Q: What does HSEsol give for TiHf2S4Se2 (space group P-3m1)?
A: The calculated E$_{gap}$ is 0.55 eV.

Task: estimate the HSE06 result for CuGaAsCl (space group I212121) (-2.4% biaxial strain in the (100) plane, other dimensions held).
Answer: calculated E$_{gap}$ 1.34 eV

Task: estimate the PBE0@PBE result for Na4SSe (space group P4/mmm) (+2% biaxial strain in the (001) plane, other dimensions held).
Answer: calculated E$_{gap}$ 3.77 eV

Task: estimate the GW (G0W0@PBE) result for Ge3SiO8 (space group P2/m).
Answer: calculated E$_{gap}$ 4.48 eV

Task: estimate the PBEsol result for H4NF (space group P63mc) (+2.25% shear strain between [1-100] and [0001]).
Answer: calculated E$_{gap}$ 6.25 eV

Task: estimate the PBE result for MoReSn$_{2}$S$_{8}$ (space group P3m1) (-2% biaxial strain in the (0001) plane).
Answer: calculated E$_{gap}$ 0.00 eV

Task: estimate the GFN1-xTB (tight binding) result for SnSi5C6 (space group P3m1) (at 10 GPa).
Answer: calculated E$_{gap}$ 1.81 eV

Q: What does LDA (VWN) give for HfTi$_{2}$TaN$_{4}$ (space group P3m1)?
A: The calculated E$_{gap}$ is 0.00 eV.

Task: estimate the PBEsol result for AgInCuSn (space group Pm) (at 6 GPa).
Answer: calculated E$_{gap}$ 0.00 eV

Q: What does PBEsol give for ScTaO2 (space group Pnnm) (+1% biaxial strain in the (100) plane)?
A: The calculated E$_{gap}$ is 0.00 eV.

Q: What does HSE06@PBE give for CaF2 (space group Fm-3m) (+1% biaxial strain in the (001) plane)?
A: The calculated E$_{gap}$ is 9.07 eV.
When unstrained CaF2 (Fm-3m) is measured, the band gap is 11.92 eV.

Task: estimate the RPBE result for W$_{2}$MoSi$_{6}$ (space group C222) (at 10 GPa).
Answer: calculated E$_{gap}$ 0.00 eV